Compound, Space group, System, Method, Remark, Result
CsMgH3, "R-3m, No. 166", "(10-11) surface, top layer a half layer of CsH, then Cs", DFT (r2SCAN), -, specific surface energy 0.27 J/m²
BaTeS3, "Pnma, No. 62", tellurium-site vacancy, r2SCAN+rVV10 with HSE06 band edges, -, zero-phonon transition energy for hole capture by the q = -4 defect 1.72 eV; relaxation energy for hole capture in charge state -4 0.36 eV; mean phonon energy ħω for hole capture at q = -4 20 meV; lower bound on the Huang–Rhys factor S for hole capture in charge state -4 17.7; classical NMP hole-capture barrier (initial charge state -4) 1.30 eV; photoluminescence peak energy for radiative recombination of a valence-band hole with the defect in charge state -4 1.36 eV
hexagonal lanthanum sesquioxide, -, oxygen–lanthanum divacancy (V(O)–V(La)), hybrid DFT (HSE06), v_La–v_O(-5) may not be converged, "binding energy of the complex (n-type limit, EF = Ec, energy cost of separating the pair) -0.59 eV"
HfSnO4, "Cmmm, No. 65", "interstitial hydrogen atom, in the growth regime where the defect forms most readily", r2SCAN with HSE06 band edges, -, defect formation enthalpy with the Fermi energy at midgap 0.19 eV
potassium metatitanate (K2TiO3), "Cmcm, No. 63", potassium interstitial, r2SCAN with HSE06 band edges, further charges may be stable, number of singly occupied orbitals in the +1 charge state 0.00; number of singly occupied orbitals in the 0 charge state 1
monoclinic ZrO2, P21/c, Ti on Zr's site next to a vacancy of Zr, hybrid DFT (HSE06), the host may rearrange around Ti_Zr–v_Zr(0); Ti_Zr–v_Zr can rearrange into a lower defect; the host may rearrange around Ti_Zr(+2); the host may rearrange around v_Zr(0); v_Zr can rearrange into a lower defect, "binding energy of the complex (Fermi level at the host's own trapped hole's level, energy cost of separating the pair) 0.16 eV"
C-type scandium sesquioxide, -, zirconium–nitrogen complex (Zr(Sc)–N(O)), hybrid DFT (HSE06), N_O–Zr_Sc(+5) has rearranged away from the named sites; N_O–Zr_Sc(+5) may not be converged, "binding energy of the complex (Fermi level at the host's own trapped hole's level, energy cost of separating the pair) -1.20 eV"
Sc3Ni4Si4, "Immm, No. 71", "(001) surface, top layer Sc, then 2 Ni and, on the other side, top layer ScSi2, then Sc", DFT (r2SCAN), -, average surface energy of the two slab faces 1.77 J/m²; half the trace of the mean surface stress tensor (tensile positive) 1.7 N/m
MgS0.889Se0.111, "F-43m, No. 216", configurationally random alloy, hybrid DFT (HSE06), -, theoretical band gap 4.34 eV
CaAu2Si2, "I4/mmm, No. 139", "(101) surface, top layer a half layer of Ca, then Au", DFT (r2SCAN), -, mean in-plane tensile surface stress 0.8 N/m
Ag0.75Cu2.25PS4, Pmn21, random alloy, DFT (r2SCAN), -, formation energy -0.33 eV per atom
AgCrTiS4, I212121, "Cr and Ti on each other's sites, charge: 0", DFT (r2SCAN), -, formation energy of a pair of neighbouring anti-site defects -0.01 eV
(NH4)2VOF4, Pna21, "(010) surface, ending in H over H (out of NH2), NH (out of NH2) and F, from the bulk band edges", hybrid DFT (HSE06), -, valence band maximum below the vacuum level 5.56 eV
wurtzite aluminium nitride, -, nitrogen–boron complex (N(i)–B(Al)), hybrid DFT (HSE06), shallow levels aren't counted, upper limit of the stable charge-state range 3 e
Ba2RhO4, "I4/mmm, No. 139", "(110) surface, top layer a half layer of O, then Ba2RhO2", DFT (r2SCAN), -, vacuum work function 4.17 eV
MgCdSe2, P-4m2, "(001) surface, ending in half a plane of Cd over Se", r2SCAN+rVV10, -, specific surface energy 0.63 J/m²
TlScMo2O8, "P-3m1, No. 164", "(10-10) surface, top layer O (out of MoO2), then MoO (out of MoO2) and 2 O, from the bulk band edges", DFT (r2SCAN), -, E_vac − E_CBM 5.34 eV
Ti4CrC5, R-3m, "(10-11) surface, ending in half a plane of C over Ti, C, Ti, C and Cr", DFT (r2SCAN), -, mean in-plane tensile surface stress -2.7 N/m
HfRh4Zn3, P4/mmm, "(101) surface, ending in half a plane of Zn over 2 Rh", DFT (r2SCAN), -, specific surface energy 2.31 J/m²
boron nitride (BN), -, "interstitial calcium diffusion, hexagonal, 2+ charge state", hybrid DFT (HSE06), this method missed its lab check, diffusion barrier in the (0 0 1) plane 0.45 eV
zinc-blende gallium(III) antimonide, -, silicon–beryllium complex (Si(Sb)–Be(Ga)), hybrid DFT (HSE06), shallow levels aren't counted, most favorable charge state for all EF from VBM to CBM -2 e
K3VO3S, P21/m, Si on V's site, hybrid DFT (HSE06), -, acceptor level (0/1-) above Ev 0.99 eV; acceptor level (0/1-) below Ec 3.35 eV
Sr3As4, Fdd2, "(100) surface, ending in 2 As over 3 Sr, from the bulk band edges", hybrid DFT (HSE06), -, E_vac − E_CBM 2.99 eV
sodium orthogermanate (Na4GeO4), "P-1, No. 2", "sodium-site magnesium, most favourable growth environment for this defect, position 2i, (x, y, z) = (0.26, 0.24, 0.01)", r2SCAN with HSE06 band edges, -, formation energy at the VBM for charge state +1 -2.61 eV; formation energy at the VBM for charge state 0 1.90 eV